Simulation summary

r²SCAN+rVV10 predicts that the reaction GeH3SiH3(g) → GeH2SiH3* + H* (dissociative adsorption) at the two atoms of one dimer (bare Ge and bare Ge) on 2×1-reconstructed clean Ge(001) (A = 2.56 nm² per surface cell) has a length of the newly formed Ge-Ge bond in the product of 2.42 angstrom and a length of the newly formed H-Ge bond in the product of 1.54 angstrom.